Simulation summary

crystal & space group & case & method & remark & result \\
\hline
Ti2Co2Cu & No. 127 & (100) surface, d_slab = 10.0 Å & PET-OMat-S (machine-learned potential) & - & surface energy 1.97 J/m² \\
Ti4TaRu3Al2 & No. 99 & (110) surface, d_slab = 6.4 Å & GGA-PBEsol & - & mean density of states in a window of roughly ±0.2 eV centred on E_F 0.700 states/eV per atom \\
Co2FeNi & No. 25 & - & vdW-DF2 & - & net magnetic moment μ 1.55 Bohr magnetons per atom \\
V4In2CN & P-3m1 & - & GGA-PBEsol & without LO-TO splitting & highest-frequency Γ mode without LO–TO splitting 702 1/cm \\
Au3Ag8 & No. 12 & - & r2SCAN+SOC & - & mean density of states in a window of roughly ±0.4 eV centred on E_F 0.254 states/eV per atom \\
WNi2 & No. 191 & (10-10) surface, d_slab = 7.0 Å & WC & - & mean density of states in a window of roughly ±0.2 eV centred on E_F 1.010 states/eV per atom \\
TaCoSi & No. 216 & Mo atom occupying a Ta lattice site, substitution level 1/8 & r²SCAN & doubtful: the moment doesn't fit the electron count, so bands are partly filled on this k-mesh & total spin moment m_s of the cell 0.555 μB; maximum site-projected spin moment 0.081 μB \\
W2Mo2Ru10AgIr & Imm2 & - & HSE06 & - & mean density of states in a window of roughly ±0.4 eV centred on E_F 0.488 states/eV per atom; energy of mixing ΔE_mix (reference states: WMoRu5Ag and WMoRu5Ir, both in space group Amm2) -13.77 meV/atom \\
Cd4SSe2Te & No. 28 & neutral antisite Te on the Se sublattice (site 2 of 2), 32-atom supercell, referenced to the pure elements & GGA-PBEsol & - & formation energy 0.44 eV \\
Hg2Zn6SeS7 & No. 6 & distant pair & WC & - & calculated largest spacing between adjacent energy levels near the Fermi level 0.943 eV; calculated energy gap between occupied and unoccupied states 0.943 eV \\
SnSiO4 & No. 65 & S atom occupying an O lattice site (3-fold site), substitution level 1/16 & r²SCAN & - & calculated largest spacing between adjacent energy levels near the Fermi level 1.893 eV; calculated energy gap between occupied and unoccupied states 1.893 eV \\
La2RhSn4 & No. 38 & (110) surface, d_slab = 4.8 Å & HSE06 & - & calculated bandgap energy 0.00 eV \\
ramsdellite TiO2 & Pnma & Ge substituting for O (site 2 of 2), 1 in 16 & PBEsol+U & - & total spin moment m_s of the cell 2 μB; maximum site-projected spin moment 0.566 μB \\
MgCd2S3 & No. 36 & (100) surface, d_slab = 12.2 Å & r²SCAN & - & calculated lowest direct bandgap 2.693 eV \\
Hf2ZrTiN4 & No. 166 & - & PET-MAD-S 1.6 (machine-learned potential) & - & mean atomic volume 11.3 A^3/atom \\
InGaTe2 & No. 164 & - & PET-OMAD-S (machine-learned potential) & doubtful: it includes the strain energy of another functional's geometry & heat of formation -0.27 eV atom⁻¹ \\
FrNa2AsS4 & I-42m & (100) surface, 3.6 Å film & GGA-PBEsol & - & ionization potential 5.40 eV \\
HfPd5In4 & No. 123 & neutral vacancy on the In sublattice (next to 6 In and 8 Pd), supercell size: 40 atoms & r²SCAN & - & mean density of states in a window of roughly ±0.4 eV centred on E_F 0.398 states/eV per atom \\
La3ZnN & - & (11-20) slab, ~11 Å thick, indexed on the ordered crystal's axes, outermost La replaced by Nd & GGA-PBEsol & - & net magnetic moment μ 0.51 Bohr magnetons per atom \\
HfV3Al2C2 & No. 156 & - & r²SCAN & - & lattice parameter along the a axis 2.981 Å; cell length c 13.47 Å \\
Pt4CuAl7 & R3m & neutral O interstitial, 48-atom cell & AM05 & - & mean density of states in a window of roughly ±0.4 eV centred on E_F 0.378 states/eV per atom \\
W4Ge3Si5 & No. 38 & Bi atom occupying a Si lattice site (next to 3 Ge, 2 Si and 5 W), substitution level 1/15 & LDA & - & mean density of states in a window of roughly ±0.4 eV centred on E_F 0.200 states/eV per atom \\
CoCuAl & P21/m & - & GGA-PBEsol & - & mean density of states in a window of roughly ±0.2 eV centred on E_F 0.831 states/eV per atom; spin polarisation near the Fermi level -57.24 %; isotropic shear modulus μ (Hill approximation) 44.51 GPa; Hill-averaged Young's modulus 122.0 GPa; maximum site-projected spin moment 1.318 μB; Hill-averaged Poisson ratio 0.370 \\
barium hexaboride (BaB6) & No. 221 & (110) surface, d_slab = 9.0 Å & GGA-PBEsol & - & calculated bandgap energy 0.00 eV \\